wurtzite-structure GaN with 33.3% of its cation sites occupied by Gd, biaxially strained (-3%) (0001) film, single Ga32Gd16N48 SQS, coherent polarization reversal through the layered hexagonal phase by r²SCAN => Psp (half the switching charge along c) 121.6 μC cm⁻²
wurtzite AlN with Ga on 12.5% of the cation sites and Y on 12.5% of the cation sites, stress-free, one quasi-random Al36Ga6Y6N48 cell, uniform polarization reversal through the layered hexagonal structure by PBEsol => Psp (half the switching charge along c) 124.1 μC cm⁻²
wurtzite-structure ZnS with 25% of its cation sites occupied by Mg, unstressed, one Zn36Mg12S48 SQS, uniform polarity inversion across the flat-layer hexagonal state by PBEsol => Psp (half the switching charge along c) 61.9 μC cm⁻²